Relaxed structures from a DFT study of these cases:
- N on O's site with added H near the interface of amorphous Al2O3 on amorphous InGa3Zn2O8
- N on O's site near the interface of amorphous Al2O3 on amorphous InGa3Zn2O8

They can include metastable forms and reference structures, such as a clean host or a free molecule. Learned potentials proposed many of the starting structures, and made any amorphous part.

A periodic cell (Al52Ga30HIn10NO157Zn20), relaxed in r2SCAN:
271
Lattice="11 0 0 0 11 0 0 0 25.3497" pbc="T T T"
Ga 8.36 3.837 0.17
O 7.851 9.362 0.216
O 0.271 9.865 0.262
In 2.528 3.89 0.423
Zn 7.565 0.33 0.723
Zn 3.592 0.658 0.694
O 5.626 7.17 0.734
Ga 9.572 9.06 0.904
Ga 5.557 5.23 0.98
Ga 3.423 7.313 1.016
O 8.924 5.388 1.123
O 5.792 3.191 1.211
O 3.693 5.446 1.162
In 10.952 6.156 1.232
O 1.495 7.686 1.188
O 9.056 2.713 1.482
Zn 0.003 2.821 1.635
O 0.386 0.935 1.725
O 2.976 2.282 1.691
O 3.279 10.085 1.745
Zn 1.432 9.654 1.887
O 8.967 10.517 2.122
O 6.283 0.365 2.21
O 0.75 4.441 2.319
O 9.832 7.759 2.3
Ga 6.043 2.114 2.64
Zn 8.241 6.374 2.677
O 5.996 5.516 2.836
O 3.9 7.788 2.792
Ga 10.296 0.333 3.103
Zn 8.825 3.587 3.12
O 7.247 7.948 3.177
Ga 5.583 7.297 3.41
Ga 2.807 2.002 3.477
Ga 3.809 9.829 3.475
In 7.26 9.977 3.471
O 0.353 9.787 3.577
O 7.346 2.51 3.89
O 4.642 2.552 3.88
Zn 4.732 4.599 3.918
O 0.921 6.71 3.887
Ga 10.653 8.036 3.955
Ga 1.194 4.806 4.074
O 8.89 5.173 4.118
O 2.847 0.333 4.15
O 10.012 1.806 4.215
Zn 2.78 7.097 4.373
O 5.389 9.666 4.395
O 1.689 2.905 4.59
O 3.038 5.151 4.633
O 8.628 10.651 4.921
O 2.891 8.902 5.049
Ga 8.303 1.486 5.145
Zn 1.547 10.336 5.12
O 5.003 7.165 5.205
Ga 5.445 2.473 5.588
O 5.981 4.259 5.621
O 9.948 7.97 5.623
Zn 10.833 2.756 5.778
O 0.444 4.67 5.819
In 8.015 4.727 5.92
O 6.617 1.143 6.017
Ga 4.529 8.819 6.034
O 8.816 2.765 6.465
In 2.409 3.931 6.529
Zn 4.969 5.808 6.541
Zn 10.689 6.325 6.594
In 9.09 9.58 6.711
O 0.461 10.285 6.654
O 4.032 2.501 6.755
O 4.48 10.474 6.968
O 7.054 9.228 7.245
Ga 6.252 10.858 7.327
O 0.992 2.422 7.435
O 9.071 5.65 7.401
O 1.266 7.052 7.477
O 3.553 5.165 7.698
Zn 1.485 0.536 7.776
H 7.306 6.035 7.773
Ga 0.805 8.746 7.763
N 6.3 6.123 7.884
O 4.11 8.126 7.868
O 8.903 0.274 8.111
Ga 4.442 2.01 8.472
In 8.076 2.212 8.497
O 10.072 8.819 8.473
O 6.129 1.227 8.64
Zn 2.85 6.701 8.72
Ga 3.809 9.877 8.687
O 1.944 9.692 8.811
O 3.171 0.809 8.931
In 6.101 7.946 8.916
Ga 0.429 2.734 9.201
Ga 5.59 4.889 9.166
Zn 8.879 5.051 9.243
O 7.22 3.959 9.275
O 9.714 3.216 9.52
O 4.528 3.373 9.699
O 5.426 9.81 9.665
O 0.257 0.907 9.757
O 1.625 3.987 9.831
Ga 9.605 10.962 9.825
Ga 9.482 7.95 9.968
O 4.758 6.322 10.085
O 7.736 7.528 10.142
O 10.019 6.234 10.332
Zn 1.911 0.106 10.394
Zn 6.305 0.316 10.55
O 8.211 1.039 10.577
O 1.977 6.997 10.594
Ga 3.087 3.399 10.849
O 9.864 9.513 11.017
In 0.71 5.422 11.196
O 2.983 9.812 11.278
O 2.464 1.79 11.526
In 9.159 2.631 11.68
Zn 7.863 6.343 11.753
Ga 4.446 6.377 11.878
Ga 2.173 8.314 11.89
O 5.318 1.056 12.057
O 10.997 3.567 12.069
O 3.499 4.697 12.103
O 8.221 4.496 12.159
Zn 3.687 0.167 12.498
O 6.1 6.889 12.493
O 10.294 1.08 12.819
Ga 1.073 1.565 12.786
Ga 9.873 9.148 12.875
O 3.474 7.517 12.996
O 8.54 7.86 13.011
O 0.643 8.375 13.031
O 0.642 5.688 13.307
Ga 6.191 1.882 13.409
O 1.982 0.067 13.48
O 8.036 2.132 13.623
Ga 6.776 8.259 13.572
O 5.993 3.696 13.671
Al 0.154 4.092 13.842
Zn 4.105 4.114 13.798
Al 7.834 4.114 13.839
O 6.583 10.055 13.786
O 1.371 2.812 14.046
Al 0.722 7.1 14.299
O 9.727 10.054 14.469
Ga 9.455 0.966 14.588
O 9.544 4.039 14.603
O 7.513 5.622 14.811
Al 3.758 7.533 14.837
O 4.216 5.728 15.011
O 5.529 1.381 15.121
O 5.785 7.638 15.114
O 3.411 9.336 15.099
Al 2.039 10.494 15.123
O 2.113 6.842 15.293
Al 6.495 10.864 15.321
O 10.364 7.309 15.368
O 3.32 3.448 15.53
Al 5.889 5.813 15.628
Al 8.8 6.518 15.734
Al 1.51 2.528 15.82
O 8.084 0.401 15.918
O 10.574 1.925 15.89
O 0.855 4.319 15.887
Al 2.556 5.16 15.862
O 2.335 0.968 16.039
Al 9.983 9.023 15.978
O 0.727 9.674 16.035
O 8.292 8.238 16.094
Al 4.829 2.715 16.175
Al 9.863 3.59 16.384
O 5.855 4.146 16.484
O 5.781 9.829 16.532
Al 6.627 8.234 16.749
Al 4.115 9.388 16.743
O 9.051 5.209 16.941
O 8.161 2.898 16.959
O 4.105 7.672 17.019
O 6.737 6.39 17.189
Al 7.377 4.449 17.363
Al 8.048 1.237 17.482
O 2.664 5.323 17.608
O 4.394 1.961 17.666
O 2.969 10.222 17.664
O 1.638 2.587 17.768
Al 1.22 9.648 17.764
Al 2.769 1.047 17.914
O 10.264 9.143 18.086
O 10.417 3.493 18.194
Al 2.941 6.996 18.151
O 1.482 7.984 18.238
O 6.625 0.639 18.337
Al 1.283 4.358 18.333
O 9.451 0.841 18.486
Al 0.016 1.825 18.53
O 6.939 8.559 18.474
O 0.987 0.234 18.576
O 0.216 5.755 18.586
Al 9.558 5.08 18.947
Al 7.338 6.854 18.94
Al 10.842 7.458 18.955
O 7.602 4.797 19.088
O 9.086 6.889 19.091
Al 5.222 1.574 19.213
Al 9.543 10.268 19.339
Al 6.468 10.083 19.386
O 3.481 0.961 19.675
O 4.816 9.367 19.654
O 3.545 6.816 19.78
O 6.05 2.925 20.128
O 1.981 4.257 20.058
O 6.045 6.453 20.092
O 0.564 1.91 20.247
O 8.052 10.1 20.232
Al 1.081 0.163 20.473
Al 6.234 4.711 20.519
O 5.796 0.474 20.624
Al 4.995 7.845 20.642
O 2.2 9.754 20.59
O 9.882 4.701 20.666
O 0.278 7.507 20.677
Al 3.877 10.492 20.675
Al 3.032 5.505 20.819
O 10.537 10.326 20.762
Al 1.41 3.04 21.234
O 4.455 4.606 21.389
Al 6.652 1.826 21.478
Al 0.137 5.829 21.533
Al 1.823 8.156 21.528
O 6.342 8.586 21.618
O 1.891 6.257 21.928
O 3.68 8.202 21.892
Al 7.699 9.573 21.893
O 8.333 2.335 21.954
O 7.272 4.877 22.026
Al 8.957 4.21 22.126
O 2.775 2.442 22.25
O 1.097 0.404 22.275
O 0.526 3.996 22.383
O 4.011 10.932 22.485
Al 10.717 10.168 22.582
Al 4.212 3.394 22.659
O 9.189 9.047 22.711
O 5.702 2.458 22.842
O 9.858 6.022 22.758
O 7.191 0.092 22.858
Al 2.573 0.816 23.045
O 0.909 8.823 23.034
Al 8.528 1.354 23.449
Al 6.646 5.756 23.443
O 5.074 6.382 23.438
Al 9.316 7.46 23.536
Al 4.281 7.901 23.492
Al 5.462 10.799 23.539
O 10.027 0.464 23.868
O 9.341 3.727 23.903
O 7.649 7.101 24.038
Al 0.105 3.944 24.054
O 5.445 9.137 24.156
O 4.098 3.479 24.422
O 2.17 0.51 24.698
O 2.955 7.995 24.651
O 7.569 1.915 24.847
Al 5.75 2.599 24.767
O 6.686 4.557 24.812
Al 1.125 8.362 24.775
O 5.169 0.864 24.916
O 0.603 2.564 25.041
O 0.965 5.143 25.002
O 10.332 7.673 24.978
Al 6.643 8.184 25.062
Al 0.455 0.715 25.205

A periodic cell (Al52Ga30HIn10NO157Zn20, charge +1, net moment 1 μB), relaxed in r2SCAN:
271
Lattice="11 0 0 0 11 0 0 0 25.3497" pbc="T T T"
Ga 8.387 3.836 0.188
O 7.885 9.377 0.229
O 0.278 9.899 0.267
In 2.549 3.92 0.421
Zn 7.579 0.329 0.717
Zn 3.609 0.704 0.681
O 5.826 7.178 0.909
Ga 9.598 9.08 0.923
Ga 5.596 5.227 0.961
Ga 3.316 7.324 1.038
O 8.945 5.399 1.144
O 3.73 5.495 1.138
O 5.8 3.18 1.207
In 10.953 6.163 1.211
O 1.46 7.726 1.205
O 9.071 2.739 1.529
O 0.408 0.958 1.745
O 2.991 2.319 1.69
Zn 0.02 2.854 1.666
O 3.291 10.144 1.749
Zn 1.44 9.77 1.887
O 9 10.533 2.144
O 6.31 0.359 2.204
O 0.799 4.481 2.328
O 9.876 7.774 2.324
Ga 6.059 2.104 2.634
Zn 8.308 6.408 2.707
O 3.917 7.837 2.747
O 6.035 5.452 2.825
Ga 10.31 0.374 3.131
Zn 8.798 3.623 3.162
Ga 5.636 7.272 3.162
O 7.303 7.956 3.279
Ga 2.824 2.028 3.47
Ga 3.85 9.889 3.464
In 7.308 9.993 3.48
O 0.386 9.829 3.603
O 4.664 2.541 3.888
O 7.336 2.5 3.914
Zn 4.784 4.584 3.932
O 1.03 6.742 3.915
Ga 10.748 8.054 3.949
Ga 1.27 4.844 4.08
O 2.864 0.37 4.159
O 10.041 1.851 4.245
O 8.923 5.204 4.163
Zn 2.892 7.13 4.385
O 5.427 9.809 4.408
O 1.73 2.951 4.589
O 3.12 5.165 4.728
O 8.662 10.698 4.946
O 5.036 7.209 5.067
O 2.961 8.946 5.051
Zn 1.597 10.347 5.128
Ga 8.339 1.542 5.178
Ga 5.481 2.474 5.59
O 5.969 4.262 5.64
O 10.092 8.007 5.647
Zn 10.809 2.879 5.792
O 0.556 4.723 5.848
Ga 4.648 8.867 5.947
In 7.998 4.924 5.977
O 6.685 1.214 6.132
Zn 5.043 5.899 6.418
O 8.826 2.875 6.461
In 2.491 3.927 6.525
Zn 10.797 6.358 6.602
In 9.174 9.601 6.696
O 0.586 10.289 6.724
O 4.039 2.458 6.761
O 4.578 10.448 7.014
O 7.152 9.231 7.237
N 6.78 6.329 7.33
O 0.982 2.513 7.449
Ga 6.356 10.852 7.369
O 9.247 5.651 7.467
O 1.412 7.028 7.488
Zn 1.462 0.642 7.741
O 3.86 5.108 7.757
O 4.309 8.029 7.77
Ga 0.891 8.725 7.785
H 7.044 5.607 8.008
O 8.863 0.311 8.08
Ga 4.4 1.831 8.44
In 8.008 2.285 8.433
O 10.145 8.833 8.463
O 6.117 1.182 8.707
Zn 2.975 6.77 8.692
Ga 3.886 9.758 8.678
In 6.274 7.886 8.801
O 3.096 0.662 8.857
O 6.991 4.103 8.895
O 2.081 9.387 8.973
Ga 5.235 4.651 9.107
Ga 0.337 2.783 9.203
Zn 8.912 5.204 9.311
O 9.602 3.285 9.515
O 0.237 0.905 9.682
O 5.504 9.697 9.671
Ga 9.558 0 9.798
O 4.409 3.13 9.753
O 1.62 3.959 9.824
O 4.968 6.264 9.93
O 7.894 7.183 9.947
Ga 9.575 7.933 9.957
O 10.302 6.304 10.286
Zn 1.876 10.993 10.339
Zn 6.287 0.277 10.586
O 8.185 1.081 10.555
O 2.393 6.899 10.722
Ga 2.992 3.268 10.907
O 9.763 9.523 10.986
In 0.865 5.419 11.237
O 3.018 9.828 11.329
O 2.38 1.666 11.518
In 9.157 2.632 11.693
Ga 4.275 6.44 11.696
Zn 7.705 6.331 11.761
O 10.984 3.585 12.048
O 3.492 4.66 12.027
Ga 2.211 8.357 11.964
O 5.286 1.066 12.056
O 8.168 4.498 12.1
O 5.959 7.007 12.335
Zn 3.672 0.17 12.554
O 10.254 1.049 12.796
Ga 1.037 1.462 12.82
O 8.431 7.879 12.926
Ga 9.809 9.122 12.852
O 0.591 8.317 12.952
O 3.451 7.507 13.059
O 0.746 5.647 13.319
Ga 6.171 1.893 13.404
Ga 6.665 8.286 13.511
O 1.949 10.989 13.512
O 8.019 2.14 13.604
O 5.984 3.708 13.647
Al 0.168 4.069 13.839
Al 7.823 4.122 13.808
Zn 4.117 4.184 13.763
O 6.533 10.082 13.765
O 1.366 2.761 14.014
Al 0.735 7.084 14.28
O 9.715 10.034 14.441
Ga 9.428 0.954 14.58
O 9.534 4.049 14.561
O 7.494 5.639 14.762
Al 3.75 7.532 14.877
O 4.203 5.729 15.028
O 5.512 1.392 15.113
O 5.78 7.639 15.091
O 3.416 9.336 15.124
Al 2.04 10.477 15.171
O 2.093 6.855 15.327
O 10.339 7.301 15.293
Al 6.468 10.872 15.313
O 3.305 3.453 15.499
Al 5.885 5.813 15.622
Al 8.784 6.512 15.707
Al 1.51 2.524 15.801
O 0.835 4.304 15.827
O 8.067 0.396 15.899
O 10.556 1.922 15.854
Al 2.535 5.155 15.854
Al 9.98 9.007 15.949
O 2.333 0.97 16.043
O 0.709 9.662 16.046
O 8.302 8.234 16.09
Al 4.809 2.728 16.165
Al 9.857 3.59 16.36
O 5.857 4.147 16.468
O 5.78 9.827 16.529
Al 6.638 8.237 16.735
Al 4.118 9.383 16.769
O 8.159 2.892 16.94
O 9.044 5.205 16.909
O 4.105 7.662 17.015
O 6.741 6.394 17.17
Al 7.378 4.44 17.355
Al 8.048 1.234 17.469
O 2.649 5.309 17.601
O 4.385 1.973 17.662
O 2.955 10.219 17.665
O 1.626 2.593 17.757
Al 1.202 9.638 17.782
Al 2.761 1.051 17.915
Al 2.936 6.982 18.148
O 10.273 9.136 18.111
O 10.406 3.491 18.182
O 1.484 7.973 18.242
O 6.621 0.646 18.329
Al 1.292 4.349 18.363
O 9.448 0.836 18.478
Al 0.009 1.827 18.536
O 6.942 8.562 18.462
O 0.987 0.238 18.578
O 0.22 5.743 18.603
Al 7.343 6.857 18.927
Al 9.558 5.071 18.952
Al 10.842 7.452 18.964
O 7.602 4.795 19.078
O 9.088 6.879 19.082
Al 5.219 1.588 19.209
Al 9.544 10.268 19.348
Al 6.474 10.092 19.373
O 3.48 0.966 19.673
O 4.827 9.37 19.661
O 3.552 6.813 19.774
O 6.038 2.939 20.135
O 2.009 4.25 20.07
O 6.057 6.463 20.091
O 0.573 1.919 20.246
O 8.048 10.093 20.234
Al 1.095 0.168 20.473
Al 6.242 4.724 20.526
O 5.795 0.485 20.619
Al 5.001 7.848 20.646
O 2.218 9.755 20.603
O 9.88 4.702 20.674
O 0.278 7.512 20.685
Al 3.893 10.507 20.678
Al 3.041 5.515 20.831
O 10.543 10.344 20.766
Al 1.426 3.035 21.245
O 4.474 4.649 21.43
Al 6.65 1.835 21.479
Al 0.14 5.832 21.535
Al 1.829 8.156 21.537
O 6.334 8.58 21.655
O 1.891 6.26 21.931
O 3.693 8.162 21.913
Al 7.7 9.569 21.898
O 8.333 2.343 21.959
O 7.276 4.894 22.035
Al 8.959 4.211 22.135
O 1.113 0.418 22.273
O 2.801 2.445 22.253
O 0.539 3.996 22.386
O 4.026 10.917 22.497
Al 10.726 10.186 22.581
Al 4.227 3.406 22.672
O 9.2 9.06 22.71
O 5.716 2.471 22.849
O 9.878 6.028 22.772
O 7.196 0.09 22.865
Al 2.592 0.818 23.047
O 0.916 8.84 23.038
Al 8.533 1.354 23.447
Al 6.669 5.766 23.464
Al 9.336 7.475 23.533
Al 4.293 7.912 23.523
O 5.101 6.401 23.607
Al 5.477 10.783 23.555
O 10.041 0.482 23.865
O 9.353 3.742 23.913
O 7.677 7.111 24.041
Al 0.116 3.965 24.055
O 5.46 9.131 24.21
O 4.117 3.49 24.433
O 2.175 0.54 24.701
O 2.953 8.024 24.673
Al 5.773 2.6 24.767
O 6.72 4.553 24.822
Al 1.118 8.4 24.78
O 5.189 0.869 24.914
O 7.596 1.92 24.858
O 0.99 5.167 24.995
O 10.341 7.697 24.985
O 0.601 2.595 25.066
Al 6.686 8.179 25.091
Al 0.459 0.752 25.204

A periodic cell (Al52Ga30HIn10NO157Zn20, charge +2), relaxed in r2SCAN:
271
Lattice="11 0 0 0 11 0 0 0 25.3497" pbc="T T T"
Ga 8.415 3.792 0.148
O 7.881 9.399 0.246
O 0.295 9.91 0.261
In 2.586 3.929 0.391
Zn 7.563 0.36 0.744
Zn 3.621 0.752 0.695
Ga 9.609 9.109 0.9
Ga 5.633 5.191 0.97
O 5.984 7.119 0.968
Ga 3.278 7.304 1.028
O 8.971 5.351 1.139
O 3.76 5.5 1.134
O 5.792 3.188 1.205
In 10.961 6.172 1.204
O 1.455 7.743 1.215
O 9.137 2.689 1.474
Zn 0.105 2.856 1.626
O 0.447 0.954 1.745
O 2.964 2.357 1.718
O 3.302 10.212 1.799
Zn 1.451 9.825 1.887
O 9.027 10.54 2.153
O 6.406 0.493 2.318
O 9.888 7.804 2.299
O 0.749 4.504 2.373
Zn 8.329 6.468 2.609
Ga 6.099 2.239 2.706
O 3.952 7.844 2.688
O 6.029 5.39 2.866
Zn 8.961 3.686 3.039
Ga 10.319 0.415 3.124
Ga 5.678 7.248 3.075
O 7.333 7.964 3.283
Ga 2.803 2.074 3.502
Ga 3.89 9.957 3.492
In 7.35 9.995 3.479
O 0.396 9.866 3.629
O 4.643 2.615 3.918
O 0.994 6.778 3.917
Ga 10.723 8.096 3.937
O 7.374 2.791 3.956
Zn 4.676 4.675 3.968
Ga 1.185 4.887 4.128
O 9.032 5.269 4.069
O 2.91 0.428 4.232
O 10.008 1.898 4.229
Zn 2.867 7.174 4.261
O 5.474 9.821 4.412
O 1.707 3.005 4.632
O 3.037 5.245 4.822
O 5.138 7.132 4.968
O 3.029 8.937 5.021
O 8.628 10.789 4.965
Ga 8.271 1.629 5.143
Zn 1.651 10.327 5.131
In 7.761 4.809 5.571
O 10.05 8.062 5.635
Ga 5.291 2.512 5.674
Zn 10.731 2.89 5.79
O 5.73 4.325 5.793
O 0.4 4.742 5.869
Ga 4.752 8.784 5.878
O 6.585 1.275 6.061
O 8.729 2.974 6.443
Zn 4.698 5.986 6.429
In 2.353 3.973 6.607
Zn 10.6 6.375 6.574
In 9.224 9.688 6.691
O 3.868 2.413 6.834
O 0.662 10.26 6.751
O 4.585 10.331 7.02
N 7.619 6.206 7.211
O 7.211 9.283 7.212
Ga 6.337 10.873 7.281
O 0.883 2.533 7.464
O 1.25 6.918 7.489
O 4.624 7.732 7.529
Zn 1.426 0.696 7.715
O 9.014 6.037 7.726
H 7.175 5.452 7.764
Ga 0.919 8.668 7.757
O 3.698 5.093 7.856
O 8.896 0.396 8.035
In 7.948 2.325 8.431
Ga 4.333 1.798 8.496
O 10.196 8.942 8.511
O 6.071 1.159 8.668
Zn 2.884 6.848 8.746
In 6.411 7.834 8.665
Ga 3.957 9.767 8.715
O 2.366 8.929 8.833
O 3.049 0.544 8.855
O 6.911 4.152 8.905
Ga 5.142 4.658 9.137
Ga 0.28 2.795 9.239
O 9.544 3.3 9.518
Zn 8.779 5.181 9.52
O 0.235 0.895 9.661
O 5.549 9.613 9.65
O 4.366 3.1 9.784
O 1.582 3.947 9.839
Ga 9.551 10.973 9.758
O 4.952 6.295 9.919
Ga 9.576 7.938 9.938
O 7.868 7.234 9.992
O 10.256 6.305 10.324
Zn 1.846 0.092 10.404
O 8.173 1.06 10.519
Zn 6.309 0.215 10.567
O 2.348 6.865 10.774
Ga 2.953 3.293 10.946
O 9.742 9.525 10.992
In 0.82 5.415 11.26
O 2.932 9.829 11.257
O 2.372 1.678 11.545
In 9.145 2.584 11.716
Ga 4.273 6.459 11.699
Zn 7.696 6.359 11.819
O 5.286 1.006 12.028
O 10.958 3.57 12.05
O 3.5 4.672 12.037
Ga 2.175 8.349 11.968
O 8.166 4.499 12.063
O 5.947 6.998 12.367
Zn 3.687 0.103 12.552
O 10.26 1.015 12.8
Ga 1.04 1.431 12.862
Ga 9.795 9.13 12.859
O 3.463 7.559 13.047
O 8.416 7.889 12.952
O 0.569 8.311 12.96
O 0.717 5.637 13.333
Ga 6.158 1.859 13.382
Ga 6.651 8.296 13.53
O 1.973 10.955 13.511
O 8.011 2.114 13.577
O 5.987 3.682 13.606
Al 7.811 4.117 13.787
Zn 4.134 4.182 13.768
O 6.512 10.093 13.77
Al 0.154 4.055 13.853
O 1.362 2.753 14.016
Al 0.717 7.078 14.29
O 9.711 10.027 14.458
Ga 9.422 0.937 14.596
O 9.512 4.021 14.552
O 7.487 5.635 14.746
Al 3.751 7.536 14.874
O 4.205 5.732 15.014
O 5.5 1.391 15.1
O 5.778 7.643 15.103
O 3.429 9.336 15.132
Al 2.049 10.465 15.185
O 2.094 6.853 15.311
O 10.332 7.291 15.312
Al 6.457 10.875 15.325
O 3.302 3.454 15.495
Al 5.883 5.816 15.622
Al 8.77 6.508 15.712
Al 1.509 2.523 15.807
O 0.826 4.299 15.816
Al 2.531 5.155 15.845
O 8.057 0.398 15.903
O 10.552 1.913 15.851
O 2.332 0.968 16.039
Al 9.979 8.998 15.968
O 0.713 9.65 16.047
O 8.296 8.233 16.092
Al 4.804 2.724 16.163
Al 9.844 3.578 16.362
O 5.856 4.144 16.454
O 5.782 9.827 16.544
Al 6.638 8.236 16.743
Al 4.122 9.374 16.781
O 8.152 2.884 16.945
O 9.039 5.194 16.903
O 4.106 7.653 17.018
O 6.747 6.387 17.168
Al 7.374 4.433 17.355
Al 8.048 1.228 17.477
O 2.647 5.305 17.591
O 4.386 1.966 17.659
O 2.954 10.214 17.665
O 1.626 2.588 17.756
Al 1.202 9.63 17.785
Al 2.76 1.044 17.916
O 10.272 9.128 18.108
O 10.402 3.48 18.182
Al 2.939 6.974 18.151
O 1.486 7.965 18.246
O 6.622 0.643 18.336
Al 1.304 4.341 18.367
O 9.449 0.826 18.483
Al 0.009 1.82 18.543
O 6.949 8.554 18.468
O 0.991 0.231 18.58
O 0.227 5.728 18.615
Al 7.351 6.849 18.928
Al 9.563 5.056 18.955
Al 10.848 7.44 18.968
O 7.603 4.785 19.079
O 9.096 6.865 19.082
Al 5.217 1.583 19.208
Al 6.48 10.087 19.371
Al 9.547 10.258 19.351
O 3.483 0.959 19.675
O 4.838 9.361 19.669
O 3.564 6.806 19.773
O 6.033 2.933 20.14
O 2.038 4.238 20.064
O 6.069 6.459 20.097
O 0.585 1.913 20.249
O 8.05 10.081 20.242
Al 1.11 0.16 20.474
Al 6.251 4.719 20.526
O 5.793 0.475 20.622
O 2.236 9.748 20.614
O 9.886 4.687 20.68
O 0.283 7.505 20.689
Al 5.01 7.84 20.65
Al 3.913 10.505 20.686
Al 3.055 5.51 20.833
O 10.555 10.338 20.763
Al 1.454 3.024 21.237
O 4.491 4.655 21.448
Al 6.651 1.823 21.473
Al 0.156 5.818 21.534
Al 1.841 8.146 21.537
O 6.332 8.564 21.686
O 1.904 6.256 21.928
O 3.707 8.139 21.924
Al 7.703 9.553 21.904
O 8.335 2.322 21.951
O 7.285 4.885 22.037
Al 8.957 4.181 22.122
O 2.824 2.424 22.247
O 1.125 0.409 22.28
O 0.587 4.001 22.377
O 4.047 10.899 22.517
Al 10.735 10.178 22.573
Al 4.245 3.389 22.662
O 9.212 9.054 22.708
O 9.915 6.012 22.789
O 7.205 0.07 22.879
O 5.727 2.449 22.854
Al 2.609 0.803 23.047
O 0.924 8.835 23.037
Al 8.539 1.331 23.439
Al 6.689 5.759 23.47
Al 9.363 7.467 23.521
Al 4.31 7.906 23.533
Al 5.493 10.764 23.581
O 5.129 6.404 23.68
O 10.053 0.476 23.864
O 9.383 3.717 23.885
Al 0.14 3.976 24.035
O 7.707 7.105 24.038
O 5.466 9.114 24.252
O 4.139 3.474 24.426
O 2.202 0.54 24.709
O 2.955 8.02 24.675
O 7.61 1.922 24.849
Al 5.795 2.592 24.761
O 6.749 4.527 24.811
Al 1.123 8.41 24.776
O 5.227 0.854 24.952
O 0.636 2.597 25.04
O 1.01 5.164 25.009
O 10.35 7.705 24.985
Al 6.718 8.162 25.096
Al 0.475 0.755 25.179
